Simulation summary

| Compound | Symmetry | System | Theory | Calculated band gap [eV] |
|---|---|---|---|---|
| LiTlZrF6 | No. 149 | +3% biaxial (0001) strain at constant perpendicular cell length | PBEsol | 5.58 |